r2SCAN meta-GGA run on Ti2Ge5C7 (#160), (0001) plane strained biaxially by +2.4% finished: strain perpendicular to the (0001) plane = -1.028 %
r2SCAN meta-GGA run on HgZn7S6Te2 (P3m1), +3% biaxial strain in the (0001) plane finished: strain perpendicular to the (0001) plane = -1.760 %
r2SCAN meta-GGA run on MgZnS2 (#160), (0001) plane strained biaxially by -4.5% finished: strain perpendicular to the (0001) plane = 3.142 %
r2SCAN+D3(BJ) run on Ti3S2Se4 (P3m1), +0.5% biaxial strain in the (0001) plane finished: strain perpendicular to the (0001) plane = -0.275 %
r2SCAN meta-GGA run on Ba3SrTa2O9 (P-3m1), +1% biaxial strain in the (0001) plane finished: strain perpendicular to the (0001) plane = -1.210 %
r2SCAN meta-GGA run on hexagonal diamond Si, (0001) plane strained biaxially by +0.75% finished: strain perpendicular to the (0001) plane = -0.225 %
HSE06 hybrid DFT run on RbLiSnCl6 (#149), (0001) plane strained biaxially by +0.8% finished: strain perpendicular to the (0001) plane = -0.764 %
r2SCAN meta-GGA run on Cd3ZnS3Te (#156), (0001) plane strained biaxially by -1.5% finished: strain perpendicular to the (0001) plane = 1.154 %
r2SCAN meta-GGA run on A-type Y2O3 (P-3m1), +1.6% biaxial strain in the (0001) plane finished: strain perpendicular to the (0001) plane = -1.775 %
r2SCAN meta-GGA run on VSe (#194), (0001) plane strained biaxially by -1.6% (remark: not the ground state) finished: strain perpendicular to the (0001) plane = 1.314 %
HSE06 hybrid DFT run on CdZnSeTe (#156), (0001) plane strained biaxially by -3% finished: strain perpendicular to the (0001) plane = 2.016 %
HSE06 hybrid DFT run on InAl3P2Sb2 (#160), (0001) plane strained biaxially by +1% finished: strain perpendicular to the (0001) plane = -0.512 %
r2SCAN meta-GGA run on Cr2MoVN4 (#156), (0001) plane strained biaxially by +1.6% finished: strain perpendicular to the (0001) plane = -0.724 %
r2SCAN meta-GGA run on CoPdNi2 (R3m), -1.2% biaxial strain in the (0001) plane finished: strain perpendicular to the (0001) plane = 0.876 %
r2SCAN meta-GGA run on Al6As5Sb (#156), (0001) plane strained biaxially by +1.5% finished: strain perpendicular to the (0001) plane = -0.703 %
r2SCAN meta-GGA run on Hf2ZnN (#166), (0001) plane strained biaxially by +1.2% finished: strain perpendicular to the (0001) plane = -0.978 %
r2SCAN meta-GGA run on AlBN2 (P3m1), -0.5% biaxial strain in the (0001) plane finished: strain perpendicular to the (0001) plane = 0.171 %
r2SCAN+rVV10 run on HfZrS2Te2 (#164), (0001) plane strained biaxially by +1.5% finished: strain perpendicular to the (0001) plane = -0.782 %
r2SCAN+D3(BJ) run on TiSnS4 (P-3m1), +0.75% biaxial strain in the (0001) plane finished: strain perpendicular to the (0001) plane = -0.515 %
r2SCAN+rVV10 run on GeSb2Te4 (#160), (0001) plane strained biaxially by +2% finished: strain perpendicular to the (0001) plane = -1.700 %
r2SCAN+rVV10 run on HfZrPtSe6 (#156), (0001) plane strained biaxially by -1% finished: strain perpendicular to the (0001) plane = 0.751 %
r2SCAN+rVV10 run on SnZnS2 (#160), (0001) plane strained biaxially by +1.5% finished: strain perpendicular to the (0001) plane = -1.156 %
HSE06 hybrid DFT run on Cd2Hg2ZnS5 (R3m), -0.75% biaxial strain in the (0001) plane finished: strain perpendicular to the (0001) plane = 0.598 %
r2SCAN meta-GGA run on Mg4SnSe2Te3 (#160), (0001) plane strained biaxially by +2% finished: strain perpendicular to the (0001) plane = -1.369 %